According to r2SCAN+rVV10, IrTaNbO7 (P1) has a formation energy per atom of -2.33 eV atom⁻¹.